Calculated properties

clean m-HfO2(001), C atom (in C6H15O3Si; bonded to 3 H and C; one of 3 alike) of reacted Si(OEt)4 (split into C6H15O3Si (on Hf and O) and C2H5O (on Hf)), 0.95 nm⁻² coverage by r²SCAN on r²SCAN+rVV10 geometries (remark: the surface is metastable, as it has a lower form; other products may be lower) -> Bader effective charge of carbon in the ground state 0.04 e, Bader charge of C with the core hole (hole charge included) -1.11 e, change in adsorbate Bader electron population from the ground state to the core-hole state (overestimates electron transfer) 0.10, range of initial-state C 1s core-level shifts among like atoms (max − min) 0.40 eV
4H-SiC, Sc–C complex (Sc_Si–C_i), 4H polytype, charge state -1, Si site: 4 C neighbours at 1.88–1.89 Å, C site: 4 Si neighbours at 1.89 Å by r2SCAN -> net atomic charge from Bader analysis for one C atom 1.1 Å from the center of the defect -1.22 e, net atomic charge from Bader analysis for one C atom 1.5 Å from the center of the defect -1.48 e, C Bader charge (mean of 2 atoms, 2.3 Å from defect centre) -2.64 e, net atomic charge from Bader analysis for one Si atom 2.7 Å from the center of the defect 2.73 e, net atomic charge from Bader analysis for one Si atom 2.8 Å from the center of the defect 2.76 e, Si Bader charge (mean of 2 atoms, 2.9 Å from defect centre) 2.74 e
dried a-SiO2 with strained, exposed Si atoms and 1.4 free OH groups per nm², C atom (bonded to H, 2 C and Ru, and to Si of the surface) of intact adsorbed (benzene)(1,3-cyclohexadiene)ruthenium, 0.69 nm⁻² coverage by r²SCAN on r²SCAN+rVV10 geometries (remark: one small patch, and a learned potential made the glass; the surface is metastable, as it has a lower form) -> Bader effective charge of carbon in the ground state -0.53 e, Bader charge of C with the core hole (hole charge included) -1.22 e, change in adsorbate Bader electron population from the ground state to the core-hole state (overestimates electron transfer) 0.16
clean Cu(111) surface, C atom (bonded to H, O and 2 C) of intact adsorbed AlMe2(OiPr), 0.67 nm⁻² coverage by r²SCAN on r²SCAN+rVV10 geometries -> Bader effective charge of carbon in the ground state 0.56 e, Bader charge of C with the core hole (hole charge included) -0.56 e, change in adsorbate Bader electron population from the ground state to the core-hole state (overestimates electron transfer) 0.41
Ru(0001), with a quarter layer of O in hcp hollows (2×2), C atom (bonded to 3 H and Si; one of 3 alike) of intact adsorbed SiMe3(OH), coverage 0.99 per nm² by r²SCAN on r²SCAN+rVV10 geometries -> Bader effective charge of carbon in the ground state -0.77 e, range of initial-state C 1s core-level shifts among like atoms (max − min) 0.14 eV
p(2×2) asymmetric-dimer phase of clean Si0.5Ge0.5(100), C atom (bonded to 3 H and Si; one of 3 alike) of intact adsorbed SiMe3(NMe2), 0.82 nm⁻² coverage by r²SCAN on r²SCAN+rVV10 geometries (remark: one random arrangement of the alloy) -> Bader effective charge of carbon in the ground state -0.80 e, Bader charge of C with the core hole (hole charge included) -1.44 e, change in adsorbate Bader electron population from the ground state to the core-hole state (overestimates electron transfer) 0.14, range of initial-state C 1s core-level shifts among like atoms (max − min) 0.25 eV
bare (0001) β-Si3N4, C atom (in C4H9Si; bonded to 2 H and Si, and to Si of the surface; one of 3 alike) of reacted SiMe4 (split into C4H9Si (on Si) and 3 × H (on N)), 0.67 nm⁻² coverage by r²SCAN on r²SCAN+rVV10 geometries (remark: the surface is metastable, as it has a lower form; other products may be lower) -> Bader effective charge of carbon in the ground state -1.38 e, Bader charge of C with the core hole (hole charge included) -1.67 e, change in adsorbate Bader electron population from the ground state to the core-hole state (overestimates electron transfer) 0.27
hexagonal La2O3(0001) hydroxylated to 10.0 OH groups/nm², C atom (in C2H6AlO; bonded to 2 H, C and Al) of the adsorbed product of the step O-AlEt2* + H2O → O-AlEt(OH)* + C2H6 (earlier: AlEt3 monomer binds at O-H and loses Et as C2H6), 0.83 nm⁻² coverage by r²SCAN on r²SCAN+rVV10 geometries (remark: one of several forms of this termination; the surface is metastable, as it has a lower form; the product may have lower forms; a little less sure, as it converged slowly) -> Bader charge of C with the core hole (hole charge included) -1.29 e, change in adsorbate Bader electron population from the ground state to the core-hole state (overestimates electron transfer) 0.12